First-principles data

carbon-depositing step CCO* → CO* + C* on the (321) face of molybdenum by harmonic transition-state theory on optB88-vdW//rev-vdW-DF2 (remark: the same calculation in rev-vdW-DF2 missed its lab check on barriers) → log10 of the forward rate constant in s⁻¹ (200 °C) 4.3, log10 of the forward rate constant in s⁻¹ (300 °C) 5.8, log10 of the forward rate constant in s⁻¹ (400 °C) 6.9, log10 of the backward rate constant in s⁻¹ (300 °C, per site at unit coverages) 5.2